Computed values

* NbPtSe4 [No. 10]: DFT-LDA average DOS within approximately ±0.2 eV of the Fermi level 0.568 states/eV per atom
* NbAl2 [No. 191]: r2SCAN meta-GGA average DOS within approximately ±0.2 eV of the Fermi level 0.584 states/eV per atom, average Fermi velocity 4.248 10⁵ m/s
* Au2ZnSnSe4 [No. 121]: DFT (PBEsol) (remark: doubtful) average DOS within approximately ±0.2 eV of the Fermi level 0.147 states/eV per atom
* HfZr2Nb2N5 [No. 160], on the lattice of HfTi2Nb2N5: DFT (PBEsol) average DOS within approximately ±0.2 eV of the Fermi level 0.317 states/eV per atom
* B2 RuAl [Pm-3m], +2.4% biaxial strain in the (001) plane: DFT-LDA average DOS within approximately ±0.2 eV of the Fermi level 0.799 states/eV per atom, average Fermi velocity 5.499 10⁵ m/s
* AgTi3Se6 [No. 164]: DFT-LDA average DOS within approximately ±0.2 eV of the Fermi level 0.463 states/eV per atom
* NbWCN [Pmn21]: DFT-LDA average DOS within approximately ±0.2 eV of the Fermi level 0.133 states/eV per atom
* TiH [P42/mmc], at 10 GPa: WC average DOS within approximately ±0.2 eV of the Fermi level 0.540 states/eV per atom, average Fermi velocity 2.481 10⁵ m/s
* B20 MnSi, -0.8% uniaxial strain along [111]: r2SCAN meta-GGA (remark: doubtful: the run may have ended in a false, metastable or unconverged electronic or spin state) average DOS within approximately ±0.2 eV of the Fermi level 0.562 states/eV per atom, electron spin polarization in an energy window around EF 8.64 %, max. atomic spin moment ms 2.038 μB [measured: unstrained MnSi (B20, P213): ordered moment 0.4 μB (for Mn, approximate, helical ordered state)]
* Pb3Zr3In2N2 [No. 115]: r2SCAN meta-GGA (remark: doubtful) average DOS within approximately ±0.2 eV of the Fermi level 0.329 states/eV per atom
* AuCu2Sn [No. 38]: DFT (PBEsol) average DOS within approximately ±0.2 eV of the Fermi level 0.291 states/eV per atom
* MnFeNi6 [No. 123], -1.2% biaxial strain in the (001) plane: DFT (PBEsol) average DOS within approximately ±0.2 eV of the Fermi level 0.764 states/eV per atom, electron spin polarization in an energy window around EF -32.21 %, max. atomic spin moment ms 3.175 μB, total energy per atom referenced to zero strain 2.841 meV per atom, direction-averaged in-plane stress σip (positive for tension) -3.624 GPa
* NbMo3C2N2 [No. 6], -2.4% biaxial strain in the (010) plane, other dimensions held: r2SCAN meta-GGA average DOS within approximately ±0.2 eV of the Fermi level 0.259 states/eV per atom, total energy per atom referenced to zero strain 36.66 meV per atom, direction-averaged in-plane stress σip (positive for tension) -24.17 GPa
* InAgSe [No. 123]: DFT (PBE) (remark: doubtful) average DOS within approximately ±0.2 eV of the Fermi level 0.483 states/eV per atom, average Fermi velocity 5.475 10⁵ m/s
* Ti9Nb [No. 187], at 20 GPa: DFT (PBEsol) average DOS within approximately ±0.2 eV of the Fermi level 1.115 states/eV per atom
* Bi2RuFeO6 [R3], -1.5% biaxial strain in the (0001) plane: DFT (PBEsol) average DOS within approximately ±0.2 eV of the Fermi level 0.672 states/eV per atom, max. atomic spin moment ms 3.594 μB, total energy per atom referenced to zero strain 3.903 meV per atom, direction-averaged in-plane stress σip (positive for tension) -3.292 GPa
* Sn2SSe2Te [No. 156], +1% biaxial strain in the (0001) plane: PBEsol+D3(BJ) average DOS within approximately ±0.2 eV of the Fermi level 0.217 states/eV per atom
* Ta3Ti2C5 [C2/m]: SCAN average DOS within approximately ±0.2 eV of the Fermi level 0.285 states/eV per atom
* Au4SbAs [No. 99], on the lattice of Cu4SbAs: optB88-vdW average DOS within approximately ±0.2 eV of the Fermi level 0.318 states/eV per atom
* AuBSi [No. 194]: RPBE average DOS within approximately ±0.2 eV of the Fermi level 0.153 states/eV per atom
* LiPdAl2 [No. 225]: SCAN average DOS within approximately ±0.2 eV of the Fermi level 0.213 states/eV per atom, average Fermi velocity 11.18 10⁵ m/s
* HfZrB2 [Pmc21]: r²SCAN+rVV10 average DOS within approximately ±0.2 eV of the Fermi level 0.465 states/eV per atom
* ZrAl [No. 123]: r2SCAN meta-GGA average DOS within approximately ±0.2 eV of the Fermi level 0.682 states/eV per atom, average Fermi velocity 5.270 10⁵ m/s, G_Hill 60.82 GPa, isotropic Young's modulus in the Voigt–Reuss–Hill (VRH) scheme 153.9 GPa, single-crystal elastic constant C11 171.3 GPa, single-crystal elastic constant C12 80.26 GPa
* AgIn [No. 123], +3% biaxial strain in the (110) plane: DFT-LDA average DOS within approximately ±0.2 eV of the Fermi level 0.330 states/eV per atom, average Fermi velocity 12.31 10⁵ m/s, total energy per atom referenced to zero strain 9.114 meV per atom, direction-averaged in-plane stress σip (positive for tension) 2.470 GPa
* TaNbSe5 [No. 107], at 4 GPa: WC average DOS within approximately ±0.2 eV of the Fermi level 0.474 states/eV per atom
* PtGe [No. 164], on the lattice of SnGe: DFT-LDA average DOS within approximately ±0.2 eV of the Fermi level 0.506 states/eV per atom
* AuBiTe2 [No. 156]: r2SCAN meta-GGA average DOS within approximately ±0.2 eV of the Fermi level 0.227 states/eV per atom, average Fermi velocity 3.197 10⁵ m/s
* SiC [No. 44]: DFT (PBE) average DOS within approximately ±0.2 eV of the Fermi level 0.220 states/eV per atom
* PtCoSi4 [No. 166]: PW91 average DOS within approximately ±0.2 eV of the Fermi level 0.200 states/eV per atom
* CaTiCd4Sb4 [P2/m], +2.4% uniaxial strain along [010]: DFT (PBEsol) average DOS within approximately ±0.2 eV of the Fermi level 0.460 states/eV per atom, electron spin polarization in an energy window around EF 66.45 %, max. atomic spin moment ms 1.229 μB, total energy per atom referenced to zero strain 1.997 meV per atom, uniaxial stress (tension positive) 1.079 GPa
* NbCrCN [No. 156]: DFT (PBE) average DOS within approximately ±0.2 eV of the Fermi level 0.485 states/eV per atom, average Fermi velocity 2.675 10⁵ m/s
* alpha-Ti, -2.4% biaxial strain in the (10-10) plane: r2SCAN meta-GGA average DOS within approximately ±0.2 eV of the Fermi level 0.929 states/eV per atom, average Fermi velocity 3.019 10⁵ m/s